Calculated properties

Compound & Case & Functional & Remark & Result \\
\hline
Ti–Os pair (neutral atoms, isolated) & lowest electronic state found, classical scattering, repulsive part of the potential, vs. center-of-mass energy & scalar-relativistic r2SCAN & not checked against measurements & momentum-transfer cross section at 100 eV 3.88 Å²; momentum-transfer cross section at 300 eV 2.60 Å²; momentum-transfer cross section at 1000 eV 1.51 Å²; momentum-transfer cross section at 3000 eV 0.815 Å² \\
Si–Co pair (neutral atoms, isolated) & lowest electronic state found, classical scattering, repulsive part of the potential, vs. center-of-mass energy & scalar-relativistic Hartree-Fock & not checked against measurements & momentum-transfer cross section at 100 eV 2.92 Å²; momentum-transfer cross section at 300 eV 1.74 Å²; momentum-transfer cross section at 1000 eV 0.852 Å²; momentum-transfer cross section at 3000 eV 0.392 Å² \\
Sc–Y pair (neutral atoms, isolated) & lowest electronic state found, classical scattering, repulsive part of the potential, vs. center-of-mass energy & scalar-relativistic CCSD(T) & not checked against measurements & momentum-transfer cross section at 100 eV 4.19 Å²; momentum-transfer cross section at 300 eV 2.52 Å²; momentum-transfer cross section at 1000 eV 1.29 Å² \\
an isolated pair of neutral Ru and Pt atoms & lowest electronic state found, classical scattering by the repulsive part of the potential, by centre-of-mass energy & scalar-relativistic CCSD(T) & not checked against measurements & momentum-transfer cross section at 100 eV 4.98 Å² \\
an isolated pair of neutral Ne and Cs atoms & lowest electronic state found, classical scattering by the repulsive part of the potential, by centre-of-mass energy & scalar-relativistic PBE0 & not checked against measurements; the basis may hold a barely bound electron too tightly & momentum-transfer cross section at 3000 eV 0.497 Å² \\
Na–Mg pair (neutral atoms, isolated) & lowest electronic state found, classical scattering, repulsive part of the potential, vs. center-of-mass energy & scalar-relativistic Hartree-Fock & not checked against measurements & momentum-transfer cross section at 100 eV 2.32 Å²; momentum-transfer cross section at 300 eV 1.27 Å²; momentum-transfer cross section at 1000 eV 0.500 Å²; momentum-transfer cross section at 3000 eV 0.199 Å² \\
Be–Ar pair (neutral atoms, isolated) & lowest electronic state found, classical scattering, repulsive part of the potential, vs. center-of-mass energy & scalar-relativistic PBE0 & not checked against measurements & momentum-transfer cross section at 100 eV 1.97 Å²; momentum-transfer cross section at 300 eV 0.893 Å²; momentum-transfer cross section at 1000 eV 0.340 Å²; momentum-transfer cross section at 3000 eV 0.117 Å² \\
an isolated pair of neutral Zn and Au atoms & lowest electronic state found, classical scattering by the repulsive part of the potential, by centre-of-mass energy & scalar-relativistic r2SCAN & not checked against measurements & momentum-transfer cross section at 100 eV 4.65 Å²; momentum-transfer cross section at 300 eV 2.99 Å²; momentum-transfer cross section at 1000 eV 1.69 Å²; momentum-transfer cross section at 3000 eV 0.947 Å² \\